Simulation summary

Task: estimate the PBEsol result for ordered TiPtSn0.25Si0.75 in I-42m, #121 (remark: doubtful).
Answer: CBM effective mass 0.56 m_0

Task: estimate the vdW-DF3-opt2 result for Ba2SrIn in P4mm, #99.
Answer: D(E) averaged from about 0.2 eV below to about 0.2 eV above E_F 1.242 states/eV per atom and avg. Fermi velocity v_F 2.609 10⁵ m/s

Task: estimate the optB88-vdW result for CoAuBi3 in P2_1/m, #11 (ε_biax = +2% in the (001) plane, all other strains zero).
Answer: D(E) averaged from about 0.2 eV below to about 0.2 eV above E_F 0.635 states/eV per atom

Task: estimate the HSE06 result for B2 RuAl in Pm-3m, #221 (strained +4.5% in shear between [001] and [110]).
Answer: D(E) averaged from about 0.2 eV below to about 0.2 eV above E_F 0.622 states/eV per atom, avg. Fermi velocity v_F 6.691 10⁵ m/s, total energy per atom referenced to zero strain 11.15 meV atom⁻¹ and σ_shear 6.011 GPa